Calculated properties

crystal & case & theory & remark & result \\
\hline
wurtzite zinc(II) oxide & Zn vacancy, charge -1, spin 1/2, about Cs symmetry, nucleus: Zn with 4 O at 1.96 to 1.98 Å, 3.56 Å from the atom with the most spin & PBEsol on HSE06 geometries & - & quadrupole coupling eQVzz/h of ⁶⁷Zn -1.12 MHz; net spin on the atom (in its Voronoi cell) 0.002 electrons \\
Ta((CH3)3CN)(HN(CH3)2)(N(CH3)2)2(NH) adsorbed on N-terminated ε-TaN(10-11) & - & rev-vdW-DF2 & - & net Bader charge on the adsorbate -0.65 e; work function change on adsorption (one adsorbate per 1.96 nm²) -1.12 eV; highest harmonic wavenumber of the adsorbate 3339 cm-1 \\
gas-phase ion-pair formation e⁻ + SeMe(SiH3) → SeMe⁻ + SiH3⁺ + e⁻ & - & r²SCAN-D4//ωB97X-D3(BJ) & not checked against measurements & thermochemical threshold energy at 0 K 9.67 eV \\
cyclopentadiene on the Rh(211) surface & - & detailed balance with unit sticking on RPBE//rev-vdW-DF2 & the same calculation in rev-vdW-DF2 missed its lab check on binding energies & log10 of the desorption rate constant in s⁻¹ (200 °C) 2.3; log10 of the desorption rate constant in s⁻¹ (300 °C) 5.0; log10 of the desorption rate constant in s⁻¹ (400 °C) 6.8 \\
hydroxylated bixbyite Y2O3(111), with 3.1 bridging OH per nm², after replacing 1.0 OH per nm² by Cl & reaction OH(surface) + HCl(g) → Cl(surface) + H2O(g), 1.94 nm² cell & r²SCAN+rVV10 & not checked against measurements & mean reaction energy (from zero up to this coverage) -1.08 eV; mean reaction energy (from 0.5 per nm² up to this coverage) -1.06 eV \\
hydrogenated amorphous silicon, with 10% H (modelled as H12Si108) & one HF molecule & r²SCAN+rVV10 & not checked against measurements; a learned potential made the glass; for the intact gas, which may also react with the glass; in some cells a lower path may be missing, or another electronic state may be lower, or one of the path's saddles is unconfirmed, so the barrier may be too low & barrier to permeation (highest point of the easiest path through the glass, relative to the free gas, median over 5 cells) 2.32 eV; barrier to permeation with zero-point energy (highest point of the easiest path through the glass, relative to the free gas, median over 5 cells) 2.32 eV; barrier to diffusion (highest point of the easiest path through the glass, relative to the lowest site, median over 5 cells) 2.68 eV; barrier to diffusion with zero-point energy (highest point of the easiest path through the glass, relative to the lowest site, median over 5 cells) 2.65 eV \\
an extra Rh atom in amorphous Ti42Si8N50 & relaxed from the largest voids, mean over sites & RPBE on r²SCAN geometries & the same calculation in r2SCAN missed its lab check; a learned potential made the glass; single hops understate the barrier to diffusion & barrier of the easiest single hop 0.87 eV; solution energy at the easiest hop's saddle (against bulk Rh) 1.35 eV \\
gaseous SiH4 & name: silane & r²SCAN-D4//ωB97X-D3(BJ) & this method's mean absolute error is over its lab check's limit & vertical ionization energy 12.29 eV \\